Computed values

At the scalar-relativistic Hartree-Fock level, an isolated pair of neutral Rb and Sr atoms (lowest electronic state found, relative to the separate atoms) (remark: not checked against measurements) shows an interatomic potential at 1.3 Å of 76.72 eV, an interatomic potential at 1.4 Å of 55.70 eV, an interatomic potential at 1.5 Å of 41.00 eV, an interatomic potential at 1.6 Å of 30.41 eV, an interatomic potential at 1.8 Å of 17.24 eV and an interatomic potential at 2 Å of 10.18 eV. According to scalar-relativistic ωB97M-V, an isolated pair of neutral Li and Nb atoms (lowest electronic state found, relative to the separate atoms) (remark: not checked against measurements) has an interatomic potential at 1.4 Å of 4.938 eV, an interatomic potential at 1.5 Å of 3.527 eV, an interatomic potential at 1.6 Å of 2.670 eV, an interatomic potential at 1.8 Å of 0.896 eV, an interatomic potential at 2 Å of -0.206 eV and an interatomic potential at 2.2 Å of -0.831 eV.